Computed values

With DFT (r2SCAN), we obtain for Ag solute at the (11-24)[1-100] STGB in hcp Ru (substitutional at Ru site, 3.1 solute atoms/nm²) a shortest Ag-Ru distance of 2.79 Å, a Bader charge of the Ag solute of -0.09 e and an expansion normal to the boundary, relative to the clean one of 0.09 Å.